According to r²SCAN, Mn₃Ni₄Ga (space group I4/mmm, #139) has a formation energy per atom of -0.32 eV per atom.
According to r2SCAN+U, RaLaNiRuO₆ (space group I-4, #82) has a shortest Ru–O distance of 1.97 Å, a shortest Ni–O distance of 2.08 Å, a shortest La–O distance of 2.50 Å and a shortest Ra–O distance of 2.75 Å.
At the r2SCAN+rVV10 level, RbCaSb (space group P4/nmm, #129) shows a Ca quadrupolar coupling constant CQ (absolute value) of 1.51 MHz, a max. NQR freq. (Ca) of 0.323 MHz, a Vzz at the Sb nucleus of 4.03 ×10²¹ V/m², an antimony electric field gradient (EFG) asymmetry parameter of 0.00, a Sb quadrupolar coupling constant CQ (absolute value) of 52.9 MHz and a max. NQR freq. (Sb) of 15.9 MHz.
According to r²SCAN, ScSe2 (space group C2/m) has a Vzz at the Sc nucleus of 1.45 ×10²¹ V/m², a scandium electric field gradient (EFG) asymmetry parameter of 0.18, a Sc quadrupolar coupling constant CQ (absolute value) of 7.73 MHz and a max. NQR freq. (Sc) of 1.65 MHz.